Simulation summary

r²SCAN gives Cd2Sb2O7 (Imma) a K0 of 172 GPa.